Computed values

PBEsol+D3(BJ) predicts that ordered AlP0.2Sb0.8 (I-4) has a calculated maximum gap around the Fermi energy of 1.126 eV and a calculated E_LUMO − E_HOMO of 1.126 eV.

r²SCAN predicts that Se5 Te1 Zn6 (P31m) has a calculated band gap of 1.8 eV.

HSE06 predicts that Cu substituting for Mn in MnCo2Al (Fm-3m) (1 in 8) has a mean density of states in a window of roughly ±0.4 eV centred on E_F of 0.517 states/eV per atom, a spin polarization around the Fermi energy of -34.21 %, a M_tot per cell of 38.16 μ_B and a maximum site-projected spin moment of 3.417 μ_B.

PBEsol predicts that the (100) surface of Pt2CuAl (I4/mmm) (9.9 Å film) has a calculated band gap of 0.0 eV.

HSE06 gives Na2CdSiSe4 (I-4) a calculated smallest direct gap of 3.089 eV.

r²SCAN gives Na1 S1 Se1 Y1 (R3m) a calculated smallest direct gap of 3.244 eV.

HSE06 gives a Ti-on-P substitution in O8 P2 Sn1 Sr1 (C2/m) (1 out of 6) a lattice constant a of 8.319 Å, a b-axis lattice constant of 5.346 Å, a unit cell dimension c of 7.488 Å, a mean dopant–neighbour distance over the 4 closest atoms of 1.805 Å and a change in average atomic volume of 2.744 %.

SevenNet-l3i5 (machine-learned potential) gives Co1 Ni2 Pd3 Ti6 (Cmmm) (remark: doubtful: it relaxed to a cell whose proportions differ from the given one's by over 8%) a formation enthalpy of -0.5 eV per atom.

ωB97X predicts that Mo4S5Se3 (P3m1) has a calculated maximum gap around the Fermi energy of 4.385 eV and a calculated E_LUMO − E_HOMO of 4.385 eV.

r²SCAN gives neutral antisite Ti on the Mg sublattice in In3 Mg2 S8 Ti1 (R-3m) (28 atoms per supercell, pure elements as reference) an E_form of 0.9 eV.

PBEsol predicts that a neutral Nb vacancy defect (5-fold site) in C1 Hf2 N2 Nb2 (Imm2) (35 atoms per supercell, pure elements as reference) has an E_form of 4.2 eV.

r²SCAN gives TiNb3Co7Cu (R3m) a lattice constant a of 4.735 Å and a unit cell dimension c of 23.02 Å.